1. gaseous Hf(NMe2)2(OH)2⁺, doublet, cation of: bis(dimethylamido)dihydroxohafnium: ωB97X-D3(BJ) net Hirshfeld charge on the Hf atom 0.90 e, lowest Hirshfeld group charge among the N(CH3)2 ligands 0.06 e, maximum Hirshfeld charge among the dimethylamido ligands 0.38 e, Hirshfeld partial charge of each hydroxide ligand -0.17 e, Hirshfeld spin on Hf -0.04, lowest Hirshfeld spin population (Nα − Nβ) of one dimethylamido ligand 0.21
2. gaseous HfCl2(OH)⁻, singlet, anion of: dichloro(hydroxo)hafnium: ωB97X-D3(BJ) net Hirshfeld charge on the Hf atom 0.01 e, net charge on each Cl atom from Hirshfeld population analysis -0.35 e, OH group charge (Hirshfeld) -0.31 e
3. gaseous Hf(NH2)2⁺, doublet, cation of: diamidohafnium: ωB97X-D3(BJ) net Hirshfeld charge on the Hf atom 1.04 e, Hirshfeld charge per amido ligand -0.02 e, Hirshfeld spin on Hf 0.97, Hirshfeld spin population per amido ligand 0.02
4. gaseous Hf(NMe2)2(OiPr), name: bis(dimethylamido)(isopropoxo)hafnium: ωB97X-D3(BJ) net Hirshfeld charge on the Hf atom 0.55 e, stockholder (Hirshfeld) charge on each dimethylamido ligand -0.17 e, Hirshfeld charge of the isopropoxy group -0.21 e, Hirshfeld spin on Hf 0.93, spin population per NMe2 group (Hirshfeld) 0.02, spin population on the O-i-Pr fragment from Hirshfeld analysis 0.02
5. gaseous HfEtCl2⁻, singlet, anion of: dichloro(ethyl)hafnium: ωB97X-D3(BJ) net Hirshfeld charge on the Hf atom 0.05 e, Hirshfeld charge of the ethyl ligand -0.36 e, net charge on each Cl atom from Hirshfeld population analysis -0.34 e
6. gaseous HfOBr2⁺, doublet, cation of: dibromooxohafnium: ωB97X-D3(BJ) net Hirshfeld charge on the Hf atom 1.06 e, net Hirshfeld charge on the O atom -0.14 e, net charge on each Br atom from Hirshfeld population analysis 0.04 e, Hirshfeld spin on Hf 0.01, Hirshfeld spin on O 0.90, integrated spin density on each Br atom (Hirshfeld partitioning) 0.04
7. gaseous HfCl2(NEtMe)⁻, singlet, anion of: dichloro(ethylmethylamido)hafnium: ωB97X-D3(BJ) net Hirshfeld charge on the Hf atom 0.04 e, net charge on each Cl atom from Hirshfeld population analysis -0.35 e, net Hirshfeld charge on the ethylmethylamide ligand -0.33 e
8. gaseous HfCl3(SMe)⁺, doublet, cation of: trichloro(methanethiolato)hafnium: ωB97X-D3(BJ) net Hirshfeld charge on the Hf atom 0.74 e, net charge on each Cl atom from Hirshfeld population analysis -0.08 e, Hirshfeld charge on the methanethiolato ligand 0.50 e, Hirshfeld spin on Hf 0.03, integrated spin density on each Cl atom (Hirshfeld partitioning) 0.02, Hirshfeld spin population on the methanethiolato ligand 0.94
9. gaseous HfCp2Br2, name: dibromobis(cyclopentadienyl)hafnium: ωB97X-D3(BJ) net Hirshfeld charge on the Hf atom 0.48 e, sum of Hirshfeld atomic charges over each C5H5 ligand 0.01 e, net charge on each Br atom from Hirshfeld population analysis -0.25 e